DFT results

Q: What does LDA give for Cs2BaPb2Te4 [C2/m] (+3.6% shear strain between [001] and [010])?
A: The electron effective mass m* is 0.26 m₀.

Task: estimate the r2SCAN result for TaRuFeAl [F-43m].
Answer: electron effective mass m* 0.24 m₀